{"compound": "ordered In0.2Al0.2Ga0.6Sb", "space_group": "Pm", "system": "[001] axis strained by +3%, remaining dimensions unchanged", "method": "PBEsol", "energy relative to the unstrained structure [meV atom⁻¹]": 7.602, "longitudinal stress in uniaxial tension (+) or compression (−) [GPa]": 2.726}
{"compound": "NiFe", "space_group": "R-3m", "system": "+0.5% isotropic strain within the (0001) plane", "method": "EAM (force field)", "energy relative to the unstrained structure [meV atom⁻¹]": 0.577, "avg. in-plane stress (+ = tension) [GPa]": 1.620}
{"compound": "ZrSnS4", "system": "2D sheet, uniaxially strained in-plane by +2%, normal to a shortest lattice vector", "method": "LDA", "energy relative to the unstrained structure [meV atom⁻¹]": 2.416, "σ_2D (uniaxial, tensile positive) [N/m]": 1.102}
{"compound": "ordered In0.5Ga0.5Sb", "space_group": "P3m1", "system": "+2% uniaxial deformation along [1-100]", "method": "PBE", "energy relative to the unstrained structure [meV atom⁻¹]": 2.423, "longitudinal stress in uniaxial tension (+) or compression (−) [GPa]": 1.176}
{"compound": "Zr2TiTaSi8", "space_group": "P2", "system": "+1.12% shear strain between [100] and [010]", "method": "MACE-MPA-0 (machine-learned potential)", "energy relative to the unstrained structure [meV atom⁻¹]": 0.452, "tangential stress [GPa]": 0.848}
{"compound": "ordered Ta0.5Nb0.5C", "space_group": "R-3m", "system": "[1-100] axis strained by -2.25%, remaining dimensions unchanged", "method": "PET-OMAD-S (machine-learned potential)", "energy relative to the unstrained structure [meV atom⁻¹]": 8.603, "longitudinal stress in uniaxial tension (+) or compression (−) [GPa]": -11.38}
{"compound": "CoPdSi2", "space_group": "P2_1", "system": "-4.5% isotropic strain within the (001) plane", "method": "PET-OMat-S (machine-learned potential)", "energy relative to the unstrained structure [meV atom⁻¹]": 25.17, "avg. in-plane stress (+ = tension) [GPa]": -6.221}
{"compound": "AgCuGa2Se4", "space_group": "I-4", "system": "+2% biaxial strain in the (001) plane", "method": "PBE", "energy relative to the unstrained structure [meV atom⁻¹]": 3.575, "avg. in-plane stress (+ = tension) [GPa]": 1.175}
{"compound": "ordered InP0.5As0.25Sb0.25", "space_group": "R3m", "system": "(0001)-plane biaxial strain: +1.6%, cell clamped out of plane", "method": "GFN1-xTB (tight binding)", "energy relative to the unstrained structure [meV atom⁻¹]": 5.608, "avg. in-plane stress (+ = tension) [GPa]": 1.886}
{"compound": "ordered GeSe0.5Te0.5", "space_group": "Pmn2_1", "system": "[001], [010] shear strain component = +3.38%", "method": "rev-vdW-DF2", "remark": "doubtful: the cells may differ in a second way, such as a distortion that only some of them made, so their differences needn't come from the stated change", "energy relative to the unstrained structure [meV atom⁻¹]": 0.576, "tangential stress [GPa]": 0.178}
{"compound": "CoF2", "space_group": "P4_2/mnm", "system": "-1.6% isotropic strain within the (001) plane", "method": "SevenNet-l3i5 (machine-learned potential)", "energy relative to the unstrained structure [meV atom⁻¹]": 2.486, "avg. in-plane stress (+ = tension) [GPa]": -2.094}
{"compound": "C", "system": "2D sheet, isotropic in-plane strain of +0.5%", "method": "LDA", "energy relative to the unstrained structure [meV atom⁻¹]": 1.721, "mean in-plane stress (σ_xx + σ_yy)/2 (negative in compression) [N/m]": 2.105}
{"compound": "RuIrCu6Al8", "space_group": "Cmmm", "system": "+1% uniaxial strain along [100]", "method": "MACE-MPA-0 (machine-learned potential)", "energy relative to the unstrained structure [meV atom⁻¹]": 0.363, "longitudinal stress in uniaxial tension (+) or compression (−) [GPa]": 0.863}
{"compound": "SnCuO2", "system": "sheet, +4.5% uniaxial strain in its plane, at right angles to a shortest lattice vector", "method": "SevenNet-l3i5 (machine-learned potential)", "energy relative to the unstrained structure [meV atom⁻¹]": 10.02, "σ_2D (uniaxial, tensile positive) [N/m]": 1.895}
{"compound": "Nb3Mo3CoAg", "space_group": "R3", "system": "+1.5% biaxial strain in the (0001) plane, other dimensions held", "method": "MACE-MPA-0 (machine-learned potential)", "energy relative to the unstrained structure [meV atom⁻¹]": 8.511, "avg. in-plane stress (+ = tension) [GPa]": 5.392}
{"compound": "bridgmanite (MgSiO3)", "system": "-0.75% uniaxial deformation along [100]", "method": "PET-MAD-S 1.6 (machine-learned potential)", "energy relative to the unstrained structure [meV atom⁻¹]": 0.673, "longitudinal stress in uniaxial tension (+) or compression (−) [GPa]": -3.582}